Computed values

[BEEF-vdW] Ca2HfTaN4 (space group P2/m): E_form = -1.39 eV per atom
[DFT-PBEsol] Li2Ga2SeTe3 (space group C2, monoclinic): E_form = -0.65 eV per atom